HfCs2S3 (Cmcm), temperature: 100 / r2SCAN+rVV10 / κ_ph ∥ c (100 K, BTE, r2SCAN) 2.74 W/(m K)
CdAg2SiSe2S2 (Pc), (010)-oriented surface / DFT-r2SCAN / surface energy 0.24 J/m2
ordered Mg0.75Zn0.25Te (I-42m) / HSEsol / mean atomic volume 31.9 Å3/atom
Nb2PdS5 (C2/m) / DFT-r2SCAN / mean atomic volume 19.3 Å3/atom
Si-I, temperature: 600, bands: hse06, carriers: holes, doping: 19 / strained cells' levels (r2SCAN, without spin-orbit coupling) / hole deformation potential 3.6 eV
Al2Cu2Te3Se (C2) / DFT-r2SCAN / lattice thermal conductivity along the a axis at room temperature from the Boltzmann transport equation with r2SCAN 8.03 W/(m K) / κ_lat,b (300 K, BTE, r2SCAN) 7.08 W/(m K) / κ_ph ∥ c (300 K, BTE, r2SCAN) 7.81 W/(m K) / mean free path above which phonons carry half of the heat at room temperature (Boltzmann transport, r²SCAN) 155.6 nm / average LTC at room temperature excluding isotope scattering, from r2SCAN Boltzmann transport calculations 7.79 W/(m K) / τ_4ph⁻¹/τ_tot⁻¹ for heat-carrying modes (r2SCAN-BTE, T = 300 K) 13.5 %
IrLaAs (I41md) / r2SCAN+rVV10 / net spin moment 0.00 Bohr magnetons per atom
SbCl2F (P21/c) / DFT-r2SCAN / B_0 7 GPa
Tl2Cd5Se8 (I-4m2) / r2SCAN+rVV10 / E_f -0.55 eV per atom
TaW3 (Immm) / DFT-r2SCAN / mean atomic volume 16.3 Å3/atom
Bi4Si3O12 (I-43d) / DFT-r2SCAN / B_0 65 GPa
In4Mg7Pr3 (C2/m) / r2SCAN+rVV10 / shear modulus 32 GPa / Young modulus 79 GPa
ErRb3O3 (C2/m) / r2SCAN+rVV10 / E_f -2.17 eV per atom
V3Ta2Si (P63/mmc), (10-12)-oriented surface / DFT-r2SCAN / surface energy 2.94 J/m2
α-V2Mg2O7 (P21/c) / the Bethe-Salpeter equation (on r2SCAN's bands) / Bethe-Salpeter binding energy E_b of the first singlet exciton 2.174 eV / singlet–triplet exchange splitting of the lowest exciton 345.4 meV / f_osc (first bright exciton, optimal polarization) 0.4 per nm³ / total oscillator strength per unit volume of the lowest-energy bright exciton 0.12 per nm³ / energy difference ΔE between the first non-dark singlet state and the lowest singlet state 46 meV / energy of the first bright exciton relative to the lowest singlet exciton 398 meV
Ni2ZrY (P21/m) / DFT-r2SCAN / smallest principal value of the phonon-limited resistivity tensor at room temperature 36.16 uOhm cm
Sn2Rb2O3 (R-3m) / DFT-HSE06 / calculated electronic band gap 1.74 eV
In2Ba4O7 (P21/c) / DFT-r2SCAN / E_f -2.44 eV per atom
Bi2(SeO3)3 (P21/c) / r2SCAN+rVV10 / E_f -1.11 eV per atom [experiment: Bi2(SeO3)3 (phase not stated): formation enthalpy -1401.8 kJ/mol (298.15 K, solution calorimetry)]
V3Sc2O8 (C2) / DFT-r2SCAN (remark: without LO-TO splitting) / maximum zone-center phonon frequency (no LO-TO splitting) 651 cm^-1
Zn7Fe (Fm-3m) / DFT-r2SCAN / mean atomic volume 13.6 Å3/atom
tetragonal spinel Mn3O4 / DFT-r2SCAN / maximum atomic magnetic moment μ_max 3.91 μB / magnetic polarization J 0.00 T / energy by which FM order is favored over the best competing order -84 meV per magnetic atom [experiment: ordered moment 3.25 μB (hausmannite, for Mn, 4.7 K, octahedral B' site), saturation magnetisation 0.274 T (body-centred tetragonal, 0 K)]
α-Fe2O3 (R-3c), temperature: 300 / r2SCAN+U / four-phonon scattering fraction for heat-carrying modes at room temperature from the Boltzmann transport equation with r2SCAN+U 5.2 % / phonon mean free path at 50% cumulative lattice thermal conductivity at room temperature (BTE, r2SCAN+U) 59.6 nm
Ga2Mg2Te2S3 (P-3m1), temperature: 600, bands: hse06, carriers: holes, doping: 19 / AMSET without the carriers' screening of phonons (r2SCAN's bands fitted to HSE06's, without spin-orbit coupling) / thermoelectric power from AMSET for 10¹⁹ holes/cm³ at 600 K 440 μV K⁻¹ / AMSET-calculated p-type power factor maximized over carrier concentration at 600 K 10.7 μW/(cm K²) / AMSET best-axis power factor S²σ at optimal hole doping at 600 K 16.0 μW/(cm K²) / AMSET p-type PF_best/PF_worst at 600 K and the optimal doping for the best axis 102.9 / peak p-type ZT at 600 K with an assumed lattice thermal conductivity 0.49